DFT results

The aluminum–nitrogen complex (Al$_{Hf}$–N$_{O}$) in polar orthorhombic hafnium oxide (Pca2$_{1}$, #29) (charge +1, spin 1/2, on the O site with 3 Hf at a mean 2.10 Å, about C1 symmetry, nucleus: O with 1 Al at 1.93 Å and 2 Hf at 2.05 to 2.12 Å, 2.67 Å from the atom with the most spin) was studied in r2SCAN on HSE06 geometries (remark: the electron may be partly the host's own; in a test radical the isotropic part was over 25% off the all-electron value), where its isotropic ¹⁷O hyperfine coupling a equals -6.48 MHz and its axial ¹⁷O hyperfine coupling b (A∥ = a + 2b) equals -3.58 MHz.

Within r2SCAN on HSE06 geometries, Hf on Al's site in θ-Al2O3 (C2/m) (charge 0, spin 1/2, on the Al site with 6 O at a mean 1.93 Å, about Cs symmetry, nucleus: O with 2 Al at 1.76 to 1.81 Å and 1 Hf at 2.04 Å, 2.04 Å from the atom with the most spin, mean of 2 alike) (remark: in a test radical the isotropic part was over 25% off the all-electron value) is found to have an isotropic ¹⁷O hyperfine coupling a of -35.8 MHz and an axial ¹⁷O hyperfine coupling b (A∥ = a + 2b) of -8.30 MHz.

Within r2SCAN on HSE06 geometries, Ca on Zr's site next to interstitial H in monoclinic ZrO2 (P21/c) (charge 0, spin 1/2, about C1 symmetry, nucleus: O with 1 H at 1.83 Å, 2 Zr at 2.02 to 2.09 Å and 1 Ca at 2.25 Å, 2.77 Å from the atom with the most spin) (remark: this charge is never the stable one; in a test radical the isotropic part was over 25% off the all-electron value) is found to have an isotropic ¹⁷O hyperfine coupling a of -4.71 MHz and an axial ¹⁷O hyperfine coupling b (A∥ = a + 2b) of -3.92 MHz.

Within r2SCAN on HSE06 geometries, the tantalum–hydrogen complex (Ta$_{Hf}$–H$_{i}$) in HZO (Pc, #7) (polar orthorhombic phase, Hf and Zr in alternate (001) planes, charge +1, spin 1/2, about C1 symmetry, nucleus: O with 1 Ta at 2.08 Å, 2 Zr at 2.13 to 2.26 Å and 1 Hf at 2.30 Å, 2.08 Å from the atom with the most spin) (remark: this charge is never the stable one; in a test radical the isotropic part was over 25% off the all-electron value) is found to have an isotropic ¹⁷O hyperfine coupling a of -0.05 MHz and an axial ¹⁷O hyperfine coupling b (A∥ = a + 2b) of -2.22 MHz.